First-principles data

compound; symmetry; case; theory; largest shift of a host atom [Å]
monoclinic AgHS; C2/m; neutral H self-interstitial (Hᵢ), 24 atoms per supercell; DFT-r2SCAN; 0.684
orthorhombic V₃GaN; Cmcm; neutral vanadium monovacancy (v_V) (site 1 of 2), 30 atoms per supercell; DFT-r2SCAN; 0.137
tetragonal Ba₃InS₄Cl; I4/mcm; neutral interstitial Li atom (Liᵢ), 36 atoms per supercell; DFT-HSE06; 0.556
La3Ga3Al; P-1; neutral Ga vacancy (next to 2 Ga), 28-atom cell; DFT-r2SCAN; 0.217
rhombohedral ordered MgS₀.₅Te₀.₅; R3m; neutral S self-interstitial (Sᵢ), 64 atoms per supercell; DFT-r2SCAN; 2.764
tetragonal NaBiTi₂O₆ (BNT); P4mm; neutral O self-interstitial (Oᵢ), 30 atoms per supercell; DFT-PBEsol; 0.552
CuPt-ordered In₀.₅Ga₀.₅Sb; R3m; neutral interstitial Li atom (Liᵢ), 28 atoms per supercell; DFT-r2SCAN; 0.140
Sc5Ir3; P63/mcm; neutral H interstitial, 32-atom cell; DFT-r2SCAN; 0.112